Calculated properties

According to PBEsol, hexagonal BaAg$_2$Ga$_3$ in P6/mmm has an atomic volume of 20.8 Å3/atom. According to r2SCAN, AuCuBi2O2Se2 in P-4m2 has an E$_f$ of -0.65 eV/atom.